r2SCAN+rVV10 predicts that a surface Hf atom (bonded to 4 F and 4 O; 2.2 Å below the adsorbate-free surface's top heavy atom; one of 2 alike) beside intact adsorbed acetone on monoclinic HfO2 (-111) surface after fluorination (18.3 × 10¹⁴ F atoms/cm²) (0.76 nm⁻² coverage) (remark: the surface is metastable, as it has a lower form; a bond of the surface opens) has a smallest bond length d(Hf–F) of 1.91 Å, a distance from Hf to its farthest bonded F neighbor of 2.25 Å, a smallest bond length d(Hf–O) of 2.08 Å and a distance from Hf to its farthest bonded O neighbor of 2.40 Å.